Calculated properties

[DFT (LDA)] Au5PdSn2 in Pmm2: density of states within about 0.2 eV of the Fermi level = 0.291 states/eV per atom